Calculated properties

RbAuF6 in R-3 was studied in DFT-LDA (remark: doubtful: it includes the strain energy of another functional's geometry), where its formation energy per atom equals -1.7 eV per atom.
Within MACE-MPA-0 (machine-learned potential), Hf5TaGeC3 in P3m1, #156 is found to have a formation energy per atom of -0.5 eV per atom.
Within DFT (r2SCAN), Li2InICl2 in I-42m is found to have a formation energy per atom of -1.5 eV per atom.
AgAlPbSe4 in I-4, #82 was studied in SCAN (remark: doubtful: it includes the strain energy of another functional's geometry), where its formation energy per atom equals -0.4 eV per atom.
Within DFT-LDA, Pt2NiPdTe8 in P-1 (remark: doubtful: it includes the strain energy of another functional's geometry) is found to have a formation energy per atom of -0.2 eV per atom.
Within PET-OMat-S (machine-learned potential), NiAuPd3Al in P-6m2 is found to have a formation energy per atom of -0.3 eV per atom.
Si4Se5S in C2/m, #12 was studied in hybrid DFT (HSE06) (remark: doubtful: it includes the strain energy of another functional's geometry), where its formation energy per atom equals -0.1 eV per atom.
Within DFT (PBEsol), Li2NiBr5 in Cm, #8 is found to have a formation energy per atom of -1.0 eV per atom.
Within MACE-MPA-0 (machine-learned potential), LuCo in Cmcm, #63 is found to have a formation energy per atom of -0.3 eV per atom.
Sc6ZnHgN2 in R32, #155 was studied in MS-PBEl (remark: doubtful: it includes the strain energy of another functional's geometry), where its formation energy per atom equals -1.1 eV per atom.
Within hybrid DFT (HSE06), NaAc2OsSe6 in Fm-3m, #225 (remark: doubtful: it includes the strain energy of another functional's geometry) is found to have a formation energy per atom of -1.0 eV per atom.
CuRhAl4 in Cmmm, #65 was studied in RPA@r2SCAN, where its formation energy per atom equals -0.4 eV per atom.